DFT results

Within r2SCAN on r2SCAN+rVV10 geometries, an N atom (in C2H6N; bonded to 2 C, and to Al of the surface) of the adsorbed product of the step Hf(NMe2)4 → Hf(NMe2)3* + NMe2* on uncovered (111) face of aluminum (coverage 0.91 per nm²) (remark: the product may have lower forms) is found to have a ground-state q_Bader(N) of -1.50 e, a final-state partial charge on N from Bader analysis, including the charge of the core hole of -1.31 e and a number of electrons gained by the adsorbate on core-hole formation from Bader analysis, which overestimates the charge transfer of 0.45.

Interstitial N (N_i) in hexagonal zirconium [P63/mmc] (most stable site, N next to 6 Zr) was studied in r²SCAN, where its QTAIM atomic charge q(N) equals -1.94 e and its nitrogen atomic volume V from Bader partitioning equals 11.7 Å3.

An N atom (in C8H25N4Zr; bonded to 2 C and Zr, and to Hf of the surface) of reacted Zr(NMe2)4 (turned into C8H25N4Zr (with H from the slab, on Hf and O)) on amorphous HfO2 with 6.7 OH groups/nm² (coverage 0.84 per nm²) was studied in r2SCAN on r2SCAN+rVV10 geometries (remark: one small patch, and a learned potential made the glass; other products may be lower), where its ground-state q_Bader(N) equals -1.28 e, its final-state partial charge on N from Bader analysis, including the charge of the core hole equals -1.20 e and its number of electrons gained by the adsorbate on core-hole formation from Bader analysis, which overestimates the charge transfer equals 0.17.

Within r²SCAN, P on N's site in wurtzite GaN [P63mc] (charge 0, atom: N with 4 Ga at 1.93 to 1.95 Å, 3.3 Å from the defect) is found to have a N Bader charge q (ground state) of -1.61 e and a shift in the QTAIM atomic charge of N from its value in the defect-free crystal of 0.00 e.

Within r²SCAN, a B–C defect pair (B_Si–C_N) in beta-silicon nitride (charge 0, on the N site with 3 Si at 1.73 Å) is found to have a q_Bader(N) for one atom 3.7 Å from the defect center of -2.31 e, a q_Bader(N) for one atom 4.9 Å from the defect center of -2.31 e and a q_Bader(N) for one atom 5.1 Å from the defect center of -2.31 e.

A N–O defect pair (N_As–O_As) in zinc-blende gallium arsenide (charge +1, atom: N with 4 Ga at 1.97 to 2.11 Å, part of the defect) was studied in r²SCAN, where its N Bader charge q (ground state) equals -1.34 e.

A H–N defect pair (H_i–N_i) in wurtzite aluminum nitride (charge 0) was studied in r²SCAN, where its q_Bader(N) for one atom 2.5 Å from the defect center equals -2.37 e, its average net Bader charge of 2 nitrogen atoms at a distance of 2.6 Å from the defect centre equals -2.38 e, its q_Bader(Al) for one atom 2.6 Å from the defect center equals 2.40 e, its q_Bader(Al) for one atom 2.8 Å from the defect center equals 2.40 e, its q_Bader(Al) for one atom 3.0 Å from the defect center equals 2.40 e and its q_Bader(Al) for one atom 3.1 Å from the defect center equals 2.40 e.

Within r2SCAN on r2SCAN+rVV10 geometries, an N atom (bonded to 2 C and Al; one of 3 alike) of intact adsorbed Al(NMe2)3 on Ru(0001)-p(2×2)-O (θ = 1/4, hcp sites) (coverage 0.99 per nm²) is found to have a ground-state q_Bader(N) of -1.46 e, a final-state partial charge on N from Bader analysis, including the charge of the core hole of -1.30 e and a number of electrons gained by the adsorbate on core-hole formation from Bader analysis, which overestimates the charge transfer of 0.56.